Computed values

At the LDA level, a two-dimensional (2D) nanosheet of GaSe shows a formation energy of -0.5 eV per atom.